When MoVS2Se2 [P3m1] (at 1 GPa) is calculated with PBEsol+SOC, the density of states within about 0.2 eV of the Fermi energy is 0.328 states/eV per atom, the largest local spin magnetic moment μ_spin is 0.696 μ_B and the largest single-atom μ_orb (magnitude) is 0.001 μ_B.

We ran r²SCAN on SrCa3S4 [P4/mmm] and found that its directional harmonic mean hole mass ⟨1/mh*⟩⁻¹ is 0.534 m₀.